| formula | symmetry | method | result |
|---|---|---|---|
| La<sub>8</sub>Bi<sub>3</sub>AsTe<sub>4</sub> | No. 166 | r2SCAN+rVV10 | occupied Bi 6p band center relative to the Fermi level -2.33 eV; As 4s PDOS per atom integrated over occupied states 1.5; occupied As 4s band center relative to the Fermi level -10.62 eV; As 4p PDOS per atom integrated over occupied states 3.8; occupied As 4p band center relative to the Fermi level -2.65 eV; Te 5s PDOS per atom integrated over occupied states 1.6 |
| Ba<sub>7</sub>CaIr<sub>2</sub>O<sub>12</sub> | No. 155 | r²SCAN | electron band mass 5.20 m₀ |
| Cr<sub>2</sub>MnSi | No. 71 | r²SCAN | D(E<sub>F</sub>) 0.61 per eV per atom |
| Co4Al3Ge | Pmmm | r²SCAN | Co 3d PDOS per atom integrated over occupied states 8.1; occupied Co 3d band center relative to the Fermi level -2.17 eV; Al 3p PDOS per atom integrated over occupied states 2.3; occupied Al 3p band center relative to the Fermi level -4.63 eV; Ge 4s PDOS per atom integrated over occupied states 1.3; occupied Ge 4s band center relative to the Fermi level -10.34 eV |
| RbMgPuBr<sub>6</sub> | No. 163 | r2SCAN+rVV10 | shortest Mg–Br bond length 2.68 Å; shortest Pu–Br bond length 2.88 Å; shortest Rb–Br bond length 3.36 Å |
| La<sub>2</sub>MgRu | No. 63 | r2SCAN+rVV10 | C<sub>abs</sub>/V of a small sphere in water (400–700 nm) 18 μm²/μm³; C<sub>abs</sub>/V of a small sphere in water (700–1350 nm) 5.9 μm²/μm³ |
| SrCa<sub>3</sub>Ni | No. 2 | r2SCAN+rVV10 | G 9.0 GPa; Young's modulus 23.5 GPa; Poisson's ratio (μ) 0.30; mass per unit volume 2.47 g/cm3; bulk modulus 19.3 GPa; elastic anisotropy index Aᵁ 2.8 |
| Cs<sub>2</sub>AgBiBr<sub>6</sub> | No. 225 | r2SCAN+rVV10 | shortest Ag–Br bond length 2.78 Å; shortest Bi–Br bond length 2.84 Å; shortest Cs–Br bond length 3.97 Å |